Calculated properties

Formula  Symmetry  Theory  Remark  Formation energy referenced to the Cm phases of Cd$_{6}$SeTe$_{5}$ and Mg$_{6}$SeTe$_{5}$ [meV atom⁻¹]
Cd$_{3}$Mg$_{3}$SeTe$_{5}$  Cm, No. 8  PBEsol+D3(BJ)  doubtful: it includes the strain energy of another functional's geometry  3.919